1. interstitial Na defect in the near-interface region of model 2 of the SiO2/Si(001) stack, 0.3 Å into the amorphous SiO2 from interface 1, bonded to 5 O at charge +1: HSE06 (remark: one site in one model) net spin moment, q = +1 0.00 Bohr magnetons, nearest-neighbor distance of the Na atom, to O, charge state +1 2.405 Å, IAO charge on the sodium atom (q = +1) 0.82 e
2. the reaction SiH(CH3)3* → Si(CH3)3* + H* on Ru(0001) precovered with 2.5 acac per nm², 1.59 nm² cell, acac: acetylacetonate: optB88-vdW//rev-vdW-DF2 (remark: the same calculation in rev-vdW-DF2 missed its lab check on clean surfaces' barriers; the barrier may be far too high, as the top wasn't joined to the reactant; any barrier to entering the layer is left out; no saddle, as the path falls straight to the products) top of the proposed energy profile, with the gas-phase reactant as the zero of energy -0.36 eV